Computed values

YAsTe [P4/nmm], neutral point defect V_Y, 48 atoms/cell / r²SCAN (remark: doubtful: the cells may differ in a second way, such as a distortion that only some of them made, so their differences needn't come from the stated change) / density of states within about 0.4 eV of the Fermi energy: 0.354 states/eV per atom
Ga3TeSeS, point defect Al_Ga (next to 1 Ga, 1 S and 2 Te) in a sheet, x_Al = 8.33% / HISS (remark: doubtful: the k-mesh, or the interpolation on it, may be too coarse) / calculated width of the largest electronic gap close to EF: 2.655 eV / calculated HOMO-LUMO gap: 2.655 eV
Ca2PtAs2 [C2/m] / r²SCAN-L / density of states within about 0.2 eV of the Fermi energy: 0.302 states/eV per atom
LaY5Al4 [P4/mmm], neutral Al vacancy (site 1 of 2), 40-atom cell, from the pure elements / r²SCAN+SOC (remark: doubtful: it includes the strain energy of another functional's geometry) / energy of formation: 1.33 eV
Zr2WMoS8 [Pm] / vdW-DF / density of states within about 0.4 eV of the Fermi energy: 0.566 states/eV per atom
Sc6CuTeSe [P-6] / r²SCAN / isotropic aggregate VS: 3.180 km s⁻¹ / Debye temperature ΘD from the average sound velocity: 381.4 K
Pb4SSe2Te [R3m], point defect Na_Pb (next to 3 Se and 3 Te), 1 in every 16 substituted / PET-MAD-S 1.6 (machine-learned potential) / ΔE_sub: -1.18 eV
NbNiTe5 [P21/m], point defect Zn_Ni, 1 in every 4 substituted / SevenNet-0 (machine-learned potential) (remark: doubtful: it includes the strain energy of another functional's geometry) / ΔE_sub: 0.21 eV
Mo2NiAl9 [P1], neutral Al vacancy (site 5 of 5), 36-atom cell / HSE (remark: doubtful: the average over energy may be far from the value at the Fermi level itself, and can even change the other way) / density of states within about 0.4 eV of the Fermi energy: 0.386 states/eV per atom
PtPd2Au [R-3m], (10-10) surface, 8.0 Å film / r²SCAN / E_surf: 1.59 J/m²
MnPt2Ag [P2/m], point defect Au_Pt, 1 in every 16 substituted / r²SCAN / ΔE_sub: 0.25 eV
CoNi4Cu5 [C2/m], (100) surface, 12.4 Å film / r²SCAN / density of states within about 0.2 eV of the Fermi energy: 0.699 states/eV per atom / spin polarization ratio near the Fermi energy: -60.04 % / largest local magnetic moment (spin contribution): 2.082 μ_B
CaSc2MoO6 [R3], point defect Cl_O (4-fold site), 1 in every 24 substituted / r²SCAN / net magnetic moment of the simulation cell (spin only): 9 μ_B / largest local magnetic moment (spin contribution): 1.822 μ_B
Ti2InS [R3m], point defect O_S, 1 in every 7 substituted / r²SCAN / lattice parameter along the a axis: 3.322 Å / lattice parameter c: 21.63 Å / mean dopant-site bond length (CN = 6): 2.139 Å / change in average atomic volume: -2.627 %
In3Al3N4P2 [P1], point defect Ge_P (next to 4 Al), 1 in every 4 substituted / HSE (remark: doubtful) / net magnetic moment of the simulation cell (spin only): 0.333 μ_B / largest local magnetic moment (spin contribution): 0.118 μ_B
NiAs-type AlP, point defect Hg_Al, 1 in every 18 substituted / HSE / density of states within about 0.4 eV of the Fermi energy: 0.183 states/eV per atom
IrGeSe [P-1], neutral point defect Ge_Ir, supercell size: 36 atoms, reference: pure elements / HSE (remark: doubtful: it includes the strain energy of another functional's geometry) / energy of formation: 3.34 eV
L12 TiIr3(111) slab [Pm-3m], slab thickness = 8.9 Å / r²SCAN / density of states within about 0.2 eV of the Fermi energy: 1.130 states/eV per atom
Mg2Zn6S2Te5I [Cm], long dopant–dopant distance / HISS (remark: doubtful) / calculated width of the largest electronic gap close to EF: 1.930 eV
δ′-NbN, point defect Al_Nb, 1 in every 18 substituted / LDA (VWN) / density of states within about 0.4 eV of the Fermi energy: 0.260 states/eV per atom
OsO2BrCl [Fmm2] / vdW-DF-cx (remark: doubtful: it includes the strain energy of another functional's geometry) / formation enthalpy: -0.91 eV/atom
Zr6IrTeSe [P-62c] / LDA / density of states within about 0.4 eV of the Fermi energy: 0.732 states/eV per atom
Pt2S2SeTe [P2/m], neutral Pt-on-Te antisite, 24-atom cell, from the pure elements / LDA (remark: doubtful: it includes the strain energy of another functional's geometry) / energy of formation: 1.15 eV
ordered In0.5Ga0.5Se [P-6m2], neutral point defect In_Se (site 1 of 4), 48 atoms/cell / HSE06+D3(BJ) (remark: doubtful) / net magnetic moment of the simulation cell (spin only): 1 μ_B